formula; space group; theory; remark; W–neighbour distance averaged over the 3 closest atoms [Å]
MoWO6; P1; PBEsol; doubtful; 1.799